DFT results

* the reaction CH2C* → CHC* + H* on Ru(10-15): harmonic transition-state theory on rev-vdW-DF2 (remark: this method missed its lab check on barriers) log10 of the forward rate constant in s⁻¹ (200 °C) 11.0, log10 of the forward rate constant in s⁻¹ (300 °C) 11.4, log10 of the forward rate constant in s⁻¹ (400 °C) 11.6, log10 of the backward rate constant in s⁻¹ (300 °C, per site at unit coverages) 6.1
* otherwise unpassivated AlAs(110) surface, reaction C2H5* → H* + C2H4(g) (β-hydride elimination; the group's β H atom goes to a surface As atom that is bonded to its site) at two bonded surface atoms (Al-C2H5 and bare As), 1.36 nm² cell: transition-state theory on RPBE//r2SCAN+rVV10 (remark: not checked against measurements; the products lie above the transition state) log10 of the rate constant of crossing the barrier in s⁻¹ (400 °C) 2.5, log10 of the rate constant of crossing the barrier in s⁻¹ (550 °C) 4.3, log10 of the rate constant of crossing the barrier in s⁻¹ (700 °C) 5.6
* β-ZrF4(100) with one added ZrF4 unit, reaction Zr* + 4 F* + 4 Hhfac(g) → Zr(hfac)4(g) + 4 HF(g) at the added Zr atom (originally bonded to 6 F), 1.54 nm² cell: rev-vdW-DF2//r2SCAN+rVV10 (remark: r2SCAN+rVV10 missed its lab check on which materials etch) overall reaction energy per atom removed 1.14 eV
* am-InGaZnO₄ with a surface OH concentration of 6.9 per nm², surface O atom (bonded to Ga, and to Si of the adsorbate; 0.5 Å above the adsorbate-free surface's top heavy atom) beside the adsorbed product of the step O-Si(SiCl3)Cl2* + H2O → O-Si(SiCl3)Cl(OH)* + HCl (earlier: Si2Cl6 binds at O-H and loses Cl as HCl; SiCl3 = trichlorosilyl), coverage 0.86 per nm²: r2SCAN ΔSCF on r2SCAN+rVV10 geometries (remark: its lab check passed, but had no case like this; one small patch, and a learned potential made the glass; the surface is metastable, as it has a lower form; the product may have lower forms) core-level O 1s binding energy (from the vacuum level of the adsorbate-free surface, calibrated to one measured line) 536.14 eV, core-level O 1s binding-energy shift (relative to the substrate's own line) 1.59 eV, initial-state part of the O 1s shift (relative to the substrate's own line) 0.51 eV, final-state (screening) part of the O 1s shift (relative to the substrate's own line) 1.08 eV
* scandium-doped tetragonal ZrO₂ (space group P42/nmc) with Sc on 6.25% of its cation sites and compensating vacancies on 1.56% of its O sites, stress-free, one quasi-random Zr30Sc2O63 cell: HSE06 on r2SCAN+rVV10 geometries (remark: not checked against measurements) highest filled level relative to the polar Pca21 phase's (aligned at the anions) -0.15 eV, lowest empty level relative to the polar Pca21 phase's (aligned at the anions) 0.52 eV
* surface-hydroxylated α-Al₂O₃(0001) with bridge-bonded OH at an areal density of 15.3 nm⁻², band of the rock of CH3 bonded to Si (the 2nd highest in wavenumber of 3 such; 2 modes per cell) at the reacting site after the step O-H* + SiMe3(NMe2) → O-SiMe3* + HNMe2, 1.4 nm² cell: r2SCAN+rVV10 (remark: such values missed their lab check in r2SCAN+rVV10; the product may have lower forms) harmonic wavenumber (intensity-weighted mean) 757 cm-1
* gas-phase reaction HiPr-amd → CH3CH(CH3)NC(CH3)NC(CH3)CH3 + H2, HiPr-amd: N,N'-diisopropylacetamidine: ωB97M-V//PBE0-D3(BJ) in PySCF (remark: this method missed its lab check on main-group barriers) activation enthalpy at 298 K (one step) 229.2 kJ/mol
* TiCl₂(a) → TiCl(a) + Cl(a) step on the C49-TiSi₂(021) slab terminated by Si (bulk cell with a < c < b): RPBE//rev-vdW-DF2 (remark: this method puts whole depositions too far uphill) reaction energy (each species adsorbed separately) -0.35 eV
* barium-doped tetragonal HfO₂ (space group P42/nmc) with Ba on 3.12% of its cation sites and compensating vacancies on 1.56% of its O sites, clamped to the polar phase's (001) plane at -1% biaxial strain, in its own lowest orientation, one quasi-random Hf31BaO63 cell: LDA (remark: the same calculation in r2SCAN+rVV10 missed its lab check; the tetragonal cell is distorted, and is tetragonal only on average) mean static permittivity (at fixed strain) 31.2, static permittivity normal to the film (at fixed strain, with its fourfold axis in the film's plane) 30.2, lowest principal static permittivity (at fixed strain) 25.5, middle principal static permittivity (at fixed strain) 27.9, highest principal static permittivity (at fixed strain) 40.0
* HfO₂ (Pca2₁) doped with Ti at 6.25% of the cation sublattice, (001) film at +1% biaxial strain, one quasi-random Hf30Ti2O64 cell, single domain, axis 1 the long one and 3 along the polarization as counted from fluorite: r2SCAN+rVV10 (remark: not checked against measurements) elastic constant C11 285 GPa, elastic constant C22 386 GPa, elastic constant C33 377 GPa, elastic constant C23 109 GPa, elastic constant C13 68 GPa, elastic constant C12 89 GPa
* reaction Ir(MeCp)(chd)* → Ir(chd)* + (MeCp)* on Ir(111) precovered with 5.0 O per nm², 1.61 nm² cell, chd: 1,3-cyclohexadiene: rev-vdW-DF2 (remark: this method missed its lab check on clean surfaces' barriers; the barrier may be too high, as the path starts above the reactants' lowest state; any barrier to entering the layer is left out; DFT didn't follow the whole path) energy of the transition state relative to the gas-phase reactant -0.59 eV
* interfacial Mg at coincident Mo(001)/TiN(001), one solute atom per 0.79 nm², matched at 8:9 surface cells, rotated by 45°, TiN strained by -0.7% and -0.7%: r²SCAN (remark: not checked against measurements; an idealized interface, with no sites tried inside the TiN) free-surface segregation energy from a substitutional site in bulk Mo (negative if bound) (solute on the Mo fracture surface) -2.16 eV